With DFT (LDA), we obtain for the (010) W2GeSi3 surface [Immm] (t_film = 4.0 Å) a work function φ of 4.61 eV.